DFT results

- TaSn (space group F-43m): LDA electronic DOS in a window of about ±0.2 eV centered on the Fermi energy 1.127 states/eV per atom, Fermi velocity averaged over the Fermi surface 2.963 10⁵ m/s
- SrMnNiSi2 (space group C2): PET-OMat-S (machine-learned potential) bulk modulus K 56 GPa
- ilmenite-type ZnGeO3 (space group R-3), -2.25% biaxial strain in the (11-20) plane: HSE06 E_onset (α = 10 μm⁻¹) 5.840 eV, reflectance (589 nm) 9.581 %, refractive index n (λ = 589 nm) 1.897, 589 nm extinction coefficient 0.000, refractive index n (λ = 193 nm) 2.173, 193 nm extinction coefficient 0.225
- MnFeGe (space group Pmmn), +2.4% equibiaxial strain in (001): LDA electronic DOS in a window of about ±0.2 eV centered on the Fermi energy 0.719 states/eV per atom, spin polarisation in the vicinity of the Fermi level -21.71 %, highest spin magnetic moment among all atomic sites 2.539 μB, magnetocrystalline anisotropy energy E_MCA (positive favors an easy axis) -0.074 meV/atom, volumetric magnetocrystalline anisotropy Kmc (positive for easy axis, negative for easy plane) -0.957 MJ/m³, orbital magnetic moment μL of the most magnetic species 0.036 μB
- SnSi5 (space group P2/c): TPSS average electron effective mass 0.28 m₀
- BaGa2Te4 (space group Cccm): PET-OMat-S (machine-learned potential) Voigt–Reuss–Hill shear modulus 11.01 GPa, polycrystalline Young's modulus (Hill) 27.44 GPa, Poisson's ratio νH in the Hill approximation 0.246, longitudinal sound speed in the polycrystalline material 2.540 km s⁻¹, speed of sound (shear waves, polycrystal) 1.475 km s⁻¹, Debye characteristic temperature from elastic data 146.4 K
- ScInPbCl6 (space group P312): WC wavenumber of the lowest-lying optical phonon at the Brillouin zone centre (negative if imaginary) -33.17 1/cm
- Ba4Sn2As5 (space group P2/m): HSE06 electronic DOS in a window of about ±0.4 eV centered on the Fermi energy 0.395 states/eV per atom
- Mg5CuNi2O8 (space group P4/mmm): MACE-MPA-0 (machine-learned potential) bulk modulus K 163 GPa
- C4H12F4O2Se2Sn2 (space group P-1), at 8 GPa: r²SCAN+D3(BJ) (remark: without LO-TO splitting) highest phonon wavenumber at q = 0 (without LO–TO splitting) 3258 1/cm
- A15 V3Si, ε = +1.5% along [111], all other strain components zero: LDA electronic DOS in a window of about ±0.2 eV centered on the Fermi energy 1.533 states/eV per atom
- CaOF (space group C2/m), +3.6% equibiaxial strain in (001): HSE06 length of lattice vector a 6.661 Å, lattice constant b 4.068 Å, unit-cell parameter c 6.128 Å, calculated density 3.036 g/cc, mean nearest-neighbor separation 2.053 Å, d_min(Ca–first shell) 2.337 Å
- CS2 (space group Cmce), under 4 GPa: evGW0@r²SCAN calculated Eg (direct) 4.206 eV
- Ru2PO5 (space group I41/amd): PBEsol+DMFT maximum PM-phase persistent d-shell moment 0.086 μB, largest instantaneous d-shell magnetic moment 1.103 μB, quasiparticle mass enhancement factor m*/mb 1.256
- C16H8F6O6S2 (space group P-1), at 0.5 GPa: r²SCAN+rVV10 (remark: doubtful) average electron effective mass 3.04 m₀
- C18H15NO2 (space group P21), under 1.5 GPa: rVV10 (remark: doubtful) harmonic mean of the directional hole effective masses 4.437 m₀